Computed values

Compound & Symmetry & System & Functional & Result \\
\hline
InSn2Br5 & I4/mcm & (101) surface & r²SCAN+rVV10 & adsorption energy of CO by the try's functional -0.28 eV \\
Er2Co3Si5 & C2/c & - & r2SCAN & elongation of the equilibrium shape 1.15; flatness of the equilibrium shape 1.05; share of the equilibrium shape on its main form of face 20 %; mean surface energy of the equilibrium shape 1.75 J/m²; formation energy of a 5 nm particle -0.528 eV per atom; sphericity of the equilibrium shape 0.94 \\
LaRuIn2 & Cmcm & - & r2SCAN & density 8.39 g/cm³; energy above competing phases -18 meV/atom; cohesive energy 4.28 eV/atom; states at Fermi level 0.40 per eV per atom \\
Sc2GeTe & R-3m & - & r²SCAN+rVV10 & energy of formation -1.20 eV/atom \\
BaSnF4 & P4/nmm & - & HSE06 & theoretical least direct gap 4.52 eV \\
(100)-oriented MgCd4Te5 surface & I-4m2 & - & r²SCAN+rVV10 & surface energy 0.39 J/m2 \\
Ta6Mo5Pt & Immm & - & r2SCAN & elongation of the equilibrium shape 1.01; flatness of the equilibrium shape 1.02; share of the equilibrium shape on its main form of face 32 %; mean surface energy of the equilibrium shape 2.98 J/m²; formation energy of a 5 nm particle 0.078 eV per atom; sphericity of the equilibrium shape 0.95 \\
(11-23)-oriented GdNi3AlB surface & P6/mmm & - & r2SCAN & surface energy 1.85 J/m2 \\
CuAu-ordered Ga2SbAs & P-4m2 & - & r²SCAN+rVV10 & shear modulus 40 GPa; Young's modulus 99 GPa \\
Sb4Te5Se & P2/m & - & HSE06 & theoretical least direct gap 0.35 eV \\
BaMg6Zn2 & P4/mmm & - & r2SCAN & volume 24.5 Å³/atom \\
Ir3B2 & Fdd2 & dilute Ag impurity & r2SCAN & heat of solution of Ag 1.18 eV; heat of solution of Ag at saturation 1.18 eV; change of volume by one atom of Ag 2.4 Å³ \\
Ca2NiWO6 & P21/c & - & r²SCAN+U & bulk modulus 160 GPa \\
(20-1)-oriented ζ-MnZn13 surface & - & - & r2SCAN & surface energy 0.75 J/m2 \\
CaNi4O6 & Cmcm & - & r2SCAN & energy of formation -1.48 eV/atom \\
MgZn2S3 & Fdd2 & - & r²SCAN+rVV10 & net moment 0.00 μB/atom \\